With HSE06 (VASP, on relaxed structures, force limit: 0.015, spin orbit: False), we obtain for the Si(1+)→Si(2+)→O diffusion step of As (Si(110)/SiO<sub>2</sub> interface, model C, entry 38, r(Si-Si) = 2.36 Å, θ(Si-O-Si) = 139°, ε = -1.2%) a reaction energy ΔE for the diffusion step of 0.580 eV.